crystal  space group  system  theory  remark  substitution energy [eV]
Zr2Hf3Ge3  P63/mcm, No. 193  Sc atom occupying a Zr lattice site, sublattice concentration 1/8  GGA-PBEsol  doubtful  0.00
Y2Pd6P3  P31m  Hf substituting for Y, 1 in 6  r2SCAN+SOC  doubtful: it includes the strain energy of another functional's geometry  1.90
In2RhLa  Cmcm, No. 63  Fe atom occupying a Rh lattice site, sublattice concentration 1/8  HSE  -  3.65
BiSc2SbTe6  P1, No. 1  Ti atom occupying a Sc lattice site (site 2 of 2), sublattice concentration 1/6  SevenNet-0+D3(BJ) (machine-learned potential)  -  1.39